Computed values

Formula & Functional & Remark & Result \\
\hline
Pt3Si gate on a-HfSiO4 & r2SCAN & a learned potential made the glass; this method failed a lab check: effective work function on HfO₂ & effective work function 5.16 eV \\
Ti3Pt gate on a-Al2O3 & r2SCAN & a learned potential made the glass; this method failed a lab check: effective work function on HfO₂ & effective work function 3.80 eV \\
PtRe gate on a-Al2O3 & r2SCAN & a learned potential made the glass; this method failed a lab check: effective work function on HfO₂ & effective work function 4.88 eV \\
Ba gate on a-SiO2 & r2SCAN & a learned potential made the glass & effective work function 2.81 eV; work function of the parted electrode 2.28 eV \\
NiPt gate on a-ZrO2 & r2SCAN & a learned potential made the glass; this method failed a lab check: effective work function on HfO₂ & effective work function 4.83 eV \\
Ba gate on a-HfSiO4 & r2SCAN & a learned potential made the glass; this method failed a lab check: effective work function on HfO₂ & effective work function 3.65 eV \\
RhTa on amorphous Al2O3 & r2SCAN & a learned potential made the glass; this method failed a lab check: effective work function on HfO₂ & effective work function 4.01 eV \\
Re gate on a-ZrO2 & r2SCAN & a learned potential made the glass; this method failed a lab check: effective work function on HfO₂ & effective work function 4.30 eV \\
Al on amorphous SiO2 & r2SCAN & a learned potential made the glass & effective work function 3.90 eV; work function of the parted electrode 4.12 eV; unrelaxed work of separation 0.913 J/m² \\
PbPt gate on a-ZrO2 & r2SCAN & a learned potential made the glass; this method failed a lab check: effective work function on HfO₂ & effective work function 4.24 eV \\
AuOs gate on a-SiO2 & r2SCAN & a learned potential made the glass & effective work function 4.55 eV; work function of the parted electrode 4.90 eV; unrelaxed work of separation 0.116 J/m² \\
Ta3Ir gate on a-Al2O3 & r2SCAN & a learned potential made the glass; this method failed a lab check: effective work function on HfO₂ & effective work function 3.86 eV \\
CaY on amorphous HfO2 & r2SCAN & a learned potential made the glass; this method failed a lab check: effective work function on HfO₂ & effective work function 3.27 eV \\
Sb3Ta gate on a-ZrO2 & r2SCAN & a learned potential made the glass; this method failed a lab check: effective work function on HfO₂ & effective work function 4.53 eV \\
Sr3Pt gate on a-Al2O3 & r2SCAN & a learned potential made the glass; this method failed a lab check: effective work function on HfO₂ & effective work function 3.15 eV \\
NiPt on amorphous HfSiO4 & r2SCAN & a learned potential made the glass; this method failed a lab check: effective work function on HfO₂ & effective work function 5.18 eV \\